r2SCAN meta-GGA gives Al2TeSSe (No. 9) a density of 3.371 g/cm³, a lattice constant a of 10.45 Å, a lattice constant c of 7.263 Å, a β of the conventional cell of 129.0 ° and a mean distance from the Al site to its 4 nearest neighbours of 2.448 Å.